We ran r²SCAN+rVV10 on an isolated slab with 6 metal-atom layers built from bulk P21/c ZrO2 in the (100) orientation (ε_xx = ε_yy = -1.5%, clean slab) (remark: not checked against measurements) and found that its average nearest-neighbour bond length in cation plane 1 counted inwards from the surface (mean of upper and lower faces) is 2.084 Å, its average nearest-neighbour bond length in cation plane 2 counted inwards from the surface (mean of upper and lower faces) is 2.131 Å and its average nearest-neighbour bond length in cation plane 3 counted inwards from the surface (mean of upper and lower faces) is 2.135 Å.

We ran r²SCAN+rVV10 on an isolated slab with 8 metal-atom layers built from bulk ferroelectric Pca21 Hf0.5Zr0.5O2 in the (011) orientation (3 NH3 adsorbed for every 37 Å² of each face, alternately stacked Hf and Zr planes, polar direction parallel to c) (remark: not checked against measurements) and found that its average nearest-neighbour bond length in cation plane 1 starting from the polarisation's positive face is 2.117 Å, its average nearest-neighbour bond length in cation plane 2 starting from the polarisation's positive face is 2.150 Å, its average nearest-neighbour bond length in cation plane 3 starting from the polarisation's positive face is 2.118 Å, its average nearest-neighbour bond length in cation plane 4 starting from the polarisation's positive face is 2.128 Å, its average nearest-neighbour bond length in cation plane 5 starting from the polarisation's positive face is 2.121 Å and its average nearest-neighbour bond length in cation plane 6 starting from the polarisation's positive face is 2.129 Å.

When a free-standing (110) film of 7 cation layers cut from polar orthorhombic (Pca21) HfO2 (polar axis c, bare) is calculated with r²SCAN+rVV10 (remark: not checked against measurements), the layer-averaged bond length for cation layer 1 (layer 1 at the face with the higher vacuum level) is 2.034 Å, the layer-averaged bond length for cation layer 2 (layer 1 at the face with the higher vacuum level) is 2.132 Å, the layer-averaged bond length for cation layer 3 (layer 1 at the face with the higher vacuum level) is 2.130 Å, the layer-averaged bond length for cation layer 4 (layer 1 at the face with the higher vacuum level) is 2.132 Å, the layer-averaged bond length for cation layer 5 (layer 1 at the face with the higher vacuum level) is 2.126 Å and the layer-averaged bond length for cation layer 6 (layer 1 at the face with the higher vacuum level) is 2.126 Å.